{"compound": "Si(111), with one H on each top Si atom", "system": "etch step (*Si)GeI3 + H2O(g) → *SiH + GeI3(OH)(g) (H2O breaking the last Ge-Si back bond), 1.15 nm² cell", "method": "HSE06-D3(BJ)//r²SCAN+rVV10", "remark": "a structure isn't fully relaxed; its electronic state is in doubt; its k-points omit Γ, so the gap may be too wide", "theoretical electronic gap of the thin slab model at the TS geometry, counting surface states [eV]": 0.63}
{"compound": "bare hexagonal La2O3(0001)", "system": "etch step SF4(g) → F (on 3 La) + SF3 (on 2 La and 1 O), with the surface's La-O formed (SF4 breaking its S-F bond), supercell cross-section 1.20 nm²", "method": "HSE06-D3(BJ)//r²SCAN+rVV10", "theoretical HOMO–LUMO gap of the thin slab before the step, including surface states [eV]": 5.38, "position of the slab's highest filled level prior to reaction, with the vacuum level set to zero [eV]": -6.45, "slab LUMO energy vs. vacuum before the reaction step [eV]": -1.07, "theoretical thin-slab energy gap with the products still on the surface, taking surface states into account [eV]": 4.52}
{"compound": "Si2N2O (amorphous, surface groups per nm²: 1.7 NH2, 3.4 OH, 3.4 NH)", "system": "etch step (*O)Si(OH)3 + H2O(g) → *OH + Si(OH)4(g) (H2O breaking the last Si-O back bond, with a neighbouring group of the surface as the proton's relay; once the site has reacted with 2 H2O), reaction site: Si, initial bonds to O: 1.62, 1.62, 1.63 and 1.63 Å, bond broken: 1.62 Å, cell area: 1.18 nm²", "method": "HSE06-D3(BJ)//r²SCAN+rVV10", "remark": "one patch of a glass that a learned potential made; one site of one small amorphous model; the surface is metastable, as it has a lower form", "theoretical HOMO–LUMO gap of the thin slab before the step, including surface states [eV]": 5.28, "position of the slab's highest filled level prior to reaction, with the vacuum level set to zero [eV]": -6.52, "slab LUMO energy vs. vacuum before the reaction step [eV]": -1.23}
{"compound": "Ge(110), with one F on each top Ge atom", "system": "etch step (*Ge)(*GeF)2GeF + H2O(g) → (*Ge)(*GeF)GeF(OH) + *GeHF (H2O breaking the Ge-Ge chain bond), 1.36 nm² cell", "method": "HSE06-D3(BJ)//r²SCAN+rVV10", "remark": "its k-points omit Γ, so the gap may be too wide", "theoretical HOMO–LUMO gap of the thin slab before the step, including surface states [eV]": 2.43, "position of the slab's highest filled level prior to reaction, with the vacuum level set to zero [eV]": -7.84, "slab LUMO energy vs. vacuum before the reaction step [eV]": -5.41, "theoretical thin-slab energy gap with the products still on the surface, taking surface states into account [eV]": 2.36}
{"compound": "amorphous Al2O3 (bare surface)", "system": "etch step *OH + *OH → *O + H2O(g) (H2O forming from OH and a neighbouring OH; once the site has reacted with 2 HF), at a site with one O that starts bonded to H at 0.97, Al at 1.86 and Al at 1.87 Å, whose 0.97 Å bond breaks, 1.11 nm² cell", "method": "HSE06-D3(BJ)//r²SCAN+rVV10", "remark": "one patch of a glass that a learned potential made; the initial surface may have a lower form", "theoretical HOMO–LUMO gap of the thin slab before the step, including surface states [eV]": 5.51, "position of the slab's highest filled level prior to reaction, with the vacuum level set to zero [eV]": -8.19, "slab LUMO energy vs. vacuum before the reaction step [eV]": -2.68}
{"compound": "F-terminated Si0.5Ge0.5(100)-(2×1) with one F per dimer atom", "system": "etch step (*Si)GeF3 + *Ge-F → *Si + *Ge + GeF4(g) (GeF4 leaving, with a neighbour's F; once the site has reacted with 2 F2), at the Ge that starts bonded to F at 1.70, F at 1.76, F at 1.76, F at 2.27 and Si at 2.37 Å, whose 2.37 Å bond breaks, 1.22 nm² cell", "method": "HSE06-D3(BJ)//r²SCAN+rVV10", "remark": "its k-points omit Γ, so the gap may be too wide; one random arrangement of the alloy; the saddle covers only a later part of the step", "theoretical electronic gap of the thin slab model at the TS geometry, counting surface states [eV]": 1.13}
{"compound": "H-terminated 4H-SiC(11-20)", "system": "neutral Ga atom on Si's site, slab area 1.07 nm² per cell", "method": "HSE06-D3(BJ)//r²SCAN+rVV10", "remark": "its k-points omit Γ, so the gap may be too wide", "theoretical E_g,slab (surface states included), Ga in the outermost atomic layer [eV]": 0.80, "highest occupied level of the slab with Ga in the top atomic layer, relative to vacuum [eV]": -5.87, "lowest unoccupied level of the slab with gallium in the top atomic layer, relative to vacuum [eV]": -5.07, "theoretical gap of the thin slab with its surface states (with Ga in the top atomic layer, without that site's H) [eV]": 3.53, "highest occupied level of the slab (with Ga in the top atomic layer, without that site's H, relative to vacuum) [eV]": -5.68, "lowest unoccupied level of the slab (with Ga in the top atomic layer, without that site's H, relative to vacuum) [eV]": -2.15}
{"compound": "monolayer MoSe2", "system": "etch step F2(g) → 2 F (together on 1 Se) (F2 breaking its F-F bond), supercell cross-section 1.51 nm²", "method": "HSE06-D3(BJ)//r²SCAN+rVV10", "remark": "its k-points omit Γ, so the gap may be too wide", "theoretical HOMO–LUMO gap of the thin slab before the step, including surface states [eV]": 2.01, "position of the slab's highest filled level prior to reaction, with the vacuum level set to zero [eV]": -5.75, "slab LUMO energy vs. vacuum before the reaction step [eV]": -3.74, "theoretical thin-slab energy gap with the products still on the surface, taking surface states into account [eV]": 1.68}
{"compound": "α-cristobalite SiO2(101) with 4.9 single silanols per nm²", "system": "reaction O-Si(SiCl3)Cl2* + N2H4 → O-Si(SiCl3)Cl(NHNH2)* + HCl (co-reactant's ligand exchange; following O-H* + Si2Cl6 → O-Si(SiCl3)Cl2* + HCl; the grafted Si is bonded to one O of the surface; SiCl3 = trichlorosilyl), 1.63 nm² cell", "method": "HSE06-D3(BJ)//r²SCAN+rVV10", "remark": "the saddle covers only part of the step", "theoretical E_gap (thin slab, incl. surface states, TS) [eV]": 5.36}
{"compound": "β-Si3N4(0001) functionalized with 6.0 NH2 and 6.0 NH per square nanometer", "system": "reaction B-N-H* + BCl3 → B-N-BCl2* + HCl (next cycle's ligand exchange; following N-H* + BCl3 → N-BCl2* + HCl and then N-BCl2* + NH3 → N-BCl(NH2)* + HCl and then N-BCl(NH2)* + NH3 → N-B(NH2)2* + HCl; the grafted B is bonded to one NH of the surface), slab area 1.50 nm² per cell", "method": "r²SCAN+rVV10", "theoretical HOMO–LUMO gap of the thin slab before reaction (including surface states) [eV]": 3.73, "theoretical thin-slab band gap with surface states for the product surface after any gaseous product has desorbed [eV]": 3.93}
{"compound": "diamond(111) bearing one F atom on each of its top C atoms", "system": "etch step (*C)3CF + HF(g) → (*C)2CF2 + *CH (HF breaking the C-C back bond), supercell cross-section 0.88 nm²", "method": "HSE06-D3(BJ)//r²SCAN+rVV10", "remark": "its k-points omit Γ, so the gap may be too wide", "theoretical HOMO–LUMO gap of the thin slab before the step, including surface states [eV]": 3.47, "position of the slab's highest filled level prior to reaction, with the vacuum level set to zero [eV]": -9.03, "slab LUMO energy vs. vacuum before the reaction step [eV]": -5.56, "theoretical electronic gap of the thin slab model at the TS geometry, counting surface states [eV]": 3.31, "theoretical thin-slab energy gap with the products still on the surface, taking surface states into account [eV]": 3.41}
{"compound": "bare monoclinic HfO2(-111)", "system": "reaction MeOH → OMe* + H* (dissociative adsorption), slab area 1.31 nm² per cell", "method": "r²SCAN+rVV10", "theoretical HOMO–LUMO gap of the thin slab before reaction (including surface states) [eV]": 4.52, "theoretical E_gap (thin slab, incl. surface states, TS) [eV]": 4.53, "theoretical E_LUMO − E_HOMO of the thin slab with the products on the surface (surface states counted) [eV]": 4.33}
{"compound": "bare GaSb(110)", "system": "etch step Cl2(g) → Cl (on 1 Ga) + Cl (on 1 Sb) (Cl2 breaking its Cl-Cl bond), 1.58 nm² cell", "method": "HSE06-D3(BJ)//r²SCAN+rVV10", "remark": "its k-points omit Γ, so the gap may be too wide", "theoretical HOMO–LUMO gap of the thin slab before the step, including surface states [eV]": 1.67, "position of the slab's highest filled level prior to reaction, with the vacuum level set to zero [eV]": -5.24, "slab LUMO energy vs. vacuum before the reaction step [eV]": -3.57, "theoretical thin-slab energy gap with the products still on the surface, taking surface states into account [eV]": 1.57}
{"compound": "bare β-Ga2O3(010)", "system": "etch step (*F)(*O)2(*OH)GaF2 → the surface without it + GaF3(g) (GaF3 leaving; once the site has reacted with 3 HF), 1.37 nm² cell", "method": "HSE06-D3(BJ)//r²SCAN+rVV10", "remark": "it's only for a move to another site; the saddle may be that of another motion; the surface is metastable, as it has a lower form", "theoretical electronic gap of the thin slab model at the TS geometry, counting surface states [eV]": 2.97}
{"compound": "clean AlN(11-20)", "system": "neutral Ca atom on Al's site, 1.07 nm² cell", "method": "HSE06-D3(BJ)//r²SCAN+rVV10", "remark": "includes a rearrangement of the surface; its k-points omit Γ, so the gap may be too wide", "theoretical gap of the thin slab with its surface states (with Ca in the fourth atomic layer) [eV]": 1.10, "highest occupied level of the slab (with Ca in the fourth atomic layer, relative to vacuum) [eV]": -5.84, "lowest unoccupied level of the slab (with Ca in the fourth atomic layer, relative to vacuum) [eV]": -4.74}
{"compound": "GaP (001) 2x2 with H surface termination", "system": "reaction Zn(C2H5)2(g) + H* → ZnC2H5* + C2H6(g) (exchange with a surface group; the molecule's C atom bonds to the surface group's H atom, and the rest of the molecule stays on the surface) at a surface P atom, H:dimer ratio 1:1, 1.18 nm² cell", "method": "HSE06-D3(BJ)//r²SCAN+rVV10", "remark": "its k-points omit Γ, so the gap may be too wide", "theoretical HOMO–LUMO gap of the thin slab before reaction (including surface states) [eV]": 2.46, "ε_HOMO of the starting slab relative to the vacuum level [eV]": -5.36, "energy of the slab's lowest unoccupied state relative to the vacuum level before reaction [eV]": -2.90, "theoretical E_gap (thin slab, incl. surface states, TS) [eV]": 2.41, "theoretical thin-slab band gap with surface states for the product surface after any gaseous product has desorbed [eV]": 2.44, "vacuum-aligned highest occupied eigenvalue of the slab in the final state without any gas-phase product [eV]": -5.14}
{"compound": "hydroxylated ZnO(0001) (wurtzite) with 5.6 μ-OH per nm²", "system": "reaction O-H* + O-ZnCl* → (O)2Zn* + HCl (later ligand exchange; following O-H* + ZnCl2 → O-ZnCl* + HCl; the grafted Zn is bonded to one O and one OH of the surface), slab area 1.08 nm² per cell", "method": "HSE06-D3(BJ)//r²SCAN+rVV10", "remark": "the polar slab has an unscreened field", "theoretical HOMO–LUMO gap of the thin slab before reaction (including surface states) [eV]": 2.86, "ε_HOMO of the starting slab relative to the vacuum level [eV]": -5.91, "energy of the slab's lowest unoccupied state relative to the vacuum level before reaction [eV]": -3.06, "theoretical thin-slab band gap with surface states for the product surface after any gaseous product has desorbed [eV]": 2.63, "vacuum-aligned highest occupied eigenvalue of the slab in the final state without any gas-phase product [eV]": -5.89, "lowest unoccupied eigenvalue of the final-state slab (E_vac = 0, any gas-phase product removed) [eV]": -3.26}
{"compound": "clean MgO(100)", "system": "etch step PF3(g) → F (on 2 Mg) + PF2 (on 2 Mg and 1 O), with the surface's Mg-O parted (PF3 breaking its P-F bond), supercell cross-section 1.41 nm²", "method": "HSE06-D3(BJ)//r²SCAN+rVV10", "theoretical HOMO–LUMO gap of the thin slab before the step, including surface states [eV]": 4.86, "position of the slab's highest filled level prior to reaction, with the vacuum level set to zero [eV]": -6.12, "slab LUMO energy vs. vacuum before the reaction step [eV]": -1.26}
{"compound": "(10-10)-oriented GaN with one Ga–NH2 bond per surface Ga and one N–H bond per surface N", "system": "etch step *NH + HBr(g) → Br (held as an anion, near the surface but with no covalent bond to it) + *NH-H (HBr splitting its H-Br bond), supercell cross-section 0.99 nm²", "method": "HSE06-D3(BJ)//r²SCAN+rVV10", "theoretical HOMO–LUMO gap of the thin slab before the step, including surface states [eV]": 3.57, "position of the slab's highest filled level prior to reaction, with the vacuum level set to zero [eV]": -5.73, "slab LUMO energy vs. vacuum before the reaction step [eV]": -2.15, "theoretical thin-slab energy gap with the products still on the surface, taking surface states into account [eV]": 2.91}
{"compound": "fluorinated anatase TiO2(101) with 5.2 terminal and 5.2 bridging F per nm²", "system": "etch step *TiF + *O + HF(g) + H2O(g) → *TiF-F + *O-H + H2O(g), where F is shared with Ti (HF splitting its H-F bond over TiF and O, with H2O as the proton's relay), at a site with one Ti that starts bonded to O at 1.86, O at 1.93, O at 1.93, O at 1.96, O at 2.00 and F at 1.98 Å, 1.16 nm² cell", "method": "HSE06-D3(BJ)//r²SCAN+rVV10", "remark": "the saddle covers only a later part of the step", "theoretical electronic gap of the thin slab model at the TS geometry, counting surface states [eV]": 4.08}
{"compound": "hydrogen-terminated 4H-SiC(000-1) with one C-H bond per top-layer C atom", "system": "etch step (*Si)CH3 + H(g) → *Si• + CH4(g) (H• breaking the last C-Si back bond, from the C side; once the site has reacted with 2 H2), supercell cross-section 0.98 nm²", "method": "r²SCAN+rVV10", "remark": "may include the relief of strain in an etched pit; on the hexagonally stacked one of this polytype's two terraces", "theoretical electronic band gap of the thin slab model at the end of the step, including surface states, with any evolved gas removed [eV]": 0.94}
{"compound": "clean Si(001)-2×1, strained by −1.5% in its plane", "system": "neutral As atom on Si's site, slab area 2.29 nm² per cell", "method": "HSE06-D3(BJ)//r²SCAN+rVV10", "remark": "a carrier lies partly on the slab's underside; its k-points omit Γ, so the gap may be too wide", "theoretical E_g,slab (surface states included), As in the outermost atomic layer [eV]": 1.04, "highest occupied level of the slab with As in the top atomic layer, relative to vacuum [eV]": -5.47, "lowest unoccupied level of the slab with arsenic in the top atomic layer, relative to vacuum [eV]": -4.44, "theoretical band gap of the slab model including surface states for As located in the second atomic layer [eV]": 0.65, "slab HOMO vs. E_vac with arsenic in the second atomic layer [eV]": -5.13, "lowest unoccupied state of the slab with As in the second layer from the surface, relative to E_vac [eV]": -4.48}
{"compound": "H-covered Si(001)-2×1, strained by −3.0% in its plane", "system": "neutral N atom on Si's site, 2.22 nm² cell", "method": "HSE06-D3(BJ)//r²SCAN+rVV10", "remark": "includes a rearrangement of the surface; its k-points omit Γ, so the gap may be too wide", "theoretical gap of the thin slab with its surface states (with N in the ninth atomic layer) [eV]": 1.09, "highest occupied level of the slab (with N in the ninth atomic layer, relative to vacuum) [eV]": -4.88, "lowest unoccupied level of the slab (with N in the ninth atomic layer, relative to vacuum) [eV]": -3.79}